Simulation summary

Task: estimate the PBE0-D3(BJ)/SMD//B3LYP-D4 with no outer waters result for the binding of neutral C2H4O2 to [Zr(C2H3O2)(OH)3(H2O)2] in water yielding [Zr(C2H3O2)2(OH)2(H2O)] and 2 H2O (ligand, in any protonation state: acetate) (remark: not checked against measurements, and ωB97M-V/SMD's mean absolute error on binding constants is 8.1 log units).
Answer: log10 of the equilibrium constant at 25 °C 3.1

Q: What does r2SCAN+rVV10 give for O on Se's site in free-standing monolayer SnSe (puckered)?
A: The most stable charge with Fermi level in mid gap is 0.00 e.

Q: What does DFT-r2SCAN give for F on O's site next to a vacancy of O in bixbyite In2O3 (Ia-3) (charge +1, atom: F with 4 In at 2.21 to 2.52 Å and 5 O at 2.72 to 2.84 Å, part of the defect)?
A: The Bader charge of F (ground state) is -0.81 e.

Task: estimate the HSE06-D3(BJ)//r2SCAN+rVV10 result for the reaction Al(NMe2)2* + F* → Al vacancy + AlF(NMe2)2(g) at a top Al atom (originally bonded to 5 F) on amorphous AlF3 (1.39 nm² cell) (remark: not checked against measurements; one site of one small amorphous model).
Answer: desorption energy of the etch product 4.33 eV